{"formula": "cubic strontium titanate", "sg": "Pm-3m, no. 221", "case": "B substituting for O", "xc": "HSE06 + a hydrogenic model with r2SCAN's band mass", "remark": "the host's gap is unsure", "E(3+/4+) - E_VBM [eV]": 3.31, "E_CBM - E(3+/4+) [eV]": 0.02, "E(2+/3+) - E_VBM [eV]": 3.33, "E_CBM - E(2+/3+) [eV]": 0.00, "E(1+/2+) - E_VBM [eV]": 3.33, "E_CBM - E(1+/2+) [eV]": 0.00}